First-principles data

La4MnOS6 in P63mc, (11-22)-oriented surface by r2SCAN -> E_surf 0.76 J/m²